Computed values

bimolecular gas-phase O-transfer step from PtCl₂(CO)₂ + N₂O to PtOCl₂(CO)₂ + N₂ by PW6B95-D3(BJ) on a saddle from the learned potential OrbMol-v2 (remark: not checked against measurements; DFT didn't confirm this saddle; strong spin-orbit coupling is left out; a far lower saddle may exist) => transition-state electronic energy relative to the separated reactants (singlet path) 260.2 kJ/mol
gas-phase reaction between CoCl$_2$ and SiCl$_2$ yielding the insertion product Co(SiCl$_3$)Cl by r2SCAN-D4 on a saddle from the learned potential OrbMol-v2 (remark: not checked against measurements; DFT didn't confirm this saddle) => transition-state electronic energy relative to the separated reactants (quartet path) -110.3 kJ/mol
gas-phase reaction between Ta(CH$_3$)$_3$Cl$_2$ and SiF$_2$ yielding the insertion product Ta(SiF$_2$CH$_3$)(CH$_3$)$_2$Cl$_2$ by r2SCAN-D4 on a saddle from the learned potential OrbMol-v2 (remark: not checked against measurements; DFT didn't confirm this saddle) => transition-state electronic energy relative to the separated reactants (singlet path) -23.7 kJ/mol
the gas-phase protolysis WH2F4 + H2 → WH3F3 + HF by ωB97M-V on a saddle from the learned potential OrbMol-v2 (remark: not checked against measurements; DFT didn't confirm this saddle) => transition-state electronic energy relative to the separated reactants (singlet path) 91.4 kJ/mol
gas-phase ligand-exchange reaction RuH$_2$Cl$_2$ + SiH$_4$ → RuH$_3$Cl + SiH$_3$Cl by PW6B95-D3(BJ) on a saddle from the learned potential OrbMol-v2 (remark: not checked against measurements; DFT didn't confirm this saddle) => transition-state electronic energy relative to the separated reactants (singlet path, step 1 of 2) 29.9 kJ/mol, transition-state electronic energy relative to the separated reactants (triplet path) 98.6 kJ/mol
gas-phase ligand-exchange reaction Ru(CH$_3$)F$_4$ + Al(CH$_3$)$_3$ → Ru(CH$_3$)$_2$F$_3$ + Al(CH$_3$)$_2$F by r2SCAN-D4 on a saddle from the learned potential OrbMol-v2 (remark: not checked against measurements; DFT didn't confirm this saddle) => transition-state electronic energy relative to the separated reactants (quartet path) -128.4 kJ/mol
gas-phase oxygen transfer Rh(hfac)(CO)2 + N2O → RhO(hfac)(CO)2 + N2, hfac: hexafluoroacetylacetonate by PBE0-D3(BJ) on a saddle from the learned potential OrbMol-v2 (remark: not checked against measurements; DFT didn't confirm this saddle; a far lower saddle may exist) => transition-state electronic energy relative to the separated reactants (singlet path) 215.4 kJ/mol
gas-phase reaction Hf(CH3O)3Cp + Si(OH)3(Si(OH)3) → Hf(Si(OH)3)(CH3O)2Cp + Si(OH)3(OCH3), second reactant: a molecular model of an oxygen vacancy, which is an Si-Si bond; surface modeled: silica by PW6B95-D3(BJ) on a saddle from the learned potential OrbMol-v2 (remark: not checked against measurements; DFT didn't confirm this saddle) => transition-state electronic energy relative to the separated reactants (singlet path, step 2 of 2) -26.4 kJ/mol